DFT results

antimony(III) oxide, atomically thin sheet by r2SCAN => calculated band gap E_g 3.96 eV